First-principles data

At the transition-state theory on ωB97M-V//r2SCAN+rVV10 level, the reaction O-Ni(dmamp)* + H2O → O-Ni(OH)* + Hdmamp (co-reactant's ligand exchange; following O-H* + Ni(dmamp)2 → O-Ni(dmamp)* + Hdmamp; the grafted Ni is bonded to one O and one OH of the surface; dmamp = 1-dimethylamino-2-methyl-2-propoxo) on alpha-cristobalite SiO₂ (101) surface, single silanol coverage 4.9 /nm² (1.63 nm² cell) (remark: r2SCAN+rVV10 missed its lab check on barriers; a lower path may exist; a spin crossing wasn't calculated; the products lie above the transition state; the reference surface isn't in its lowest form; the reference surface relaxed to a lower form) shows a lg(k/s⁻¹), adsorbed state → TS, at 100 °C of 7.3, a lg(k/s⁻¹), adsorbed state → TS, at 200 °C of 8.5, a lg(k/s⁻¹), adsorbed state → TS, at 300 °C of 9.3 and a lg(k/s⁻¹), adsorbed state → TS, at 400 °C of 9.8.